{"formula": "CdSn2I6", "sg": "No. 12", "case": "2D sheet, layer number N = 1", "xc": "r2SCAN+D3(BJ)-ATM", "formation energy per atom [eV per atom]": -0.8}
{"formula": "Ca2Pd6Sb3", "sg": "P-62m", "case": "(10-10) surface, 6.6 Å film", "xc": "DFT-HSE06", "DOS within ~0.2 eV of E_F [states/eV per atom]": 0.521}
{"formula": "FeRh2Pt (100) surface", "sg": "No. 119", "case": "film thickness 3.8 Å", "xc": "vdW-DF-C09", "remark": "doubtful: it includes the strain energy of another functional's geometry", "surface energy σ [J m-2]": 2.9}
{"formula": "YbRu2Si2", "sg": "No. 139", "xc": "DFT-PBEsol", "V/N [Å3/atom]": 16}
{"formula": "CaAgAl6", "sg": "No. 123", "case": "point defect Ga_Al (4-fold site), 1 in every 24 substituted", "xc": "DFT-HSE06", "ΔE_sub [eV]": 0.0}
{"formula": "Rb2LiLuCl6", "sg": "No. 225", "case": "point defect Se_Cl, dopant: Se, 8.33%", "xc": "DFT-HSE06", "remark": "doubtful", "calculated widest DOS gap near the Fermi level E_F [eV]": 3.363, "calculated occupied-unoccupied gap [eV]": 1.208}
{"formula": "Mg2ZrPt9", "sg": "No. 123", "case": "point defect Ni_Pt (site 1 of 4), 1 in every 18 substituted", "xc": "TM", "DOS within ~0.4 eV of E_F [states/eV per atom]": 0.713}
{"formula": "Ir5Au", "sg": "No. 10", "xc": "DFT-r2SCAN", "DOS within ~0.4 eV of E_F [states/eV per atom]": 1.186}
{"formula": "NiAuIn2 (10-10) surface", "sg": "No. 164", "case": "film thickness 7.2 Å", "xc": "BEEF-vdW", "work function Φ [eV]": 4.1}
{"formula": "Rh4Co (001) surface", "sg": "No. 12", "case": "film thickness 16.8 Å", "xc": "DFT-r2SCAN", "work function Φ [eV]": 4.8}
{"formula": "In9Sn2Bi", "sg": "P4/mmm", "case": "neutral In interstitial, 24-atom cell, from the pure elements", "xc": "DFT-PBEsol", "energy of formation [eV]": 1.0}
{"formula": "Sn2BiSbSeS4", "sg": "Cm", "xc": "DFT-r2SCAN", "V/N [Å3/atom]": 27}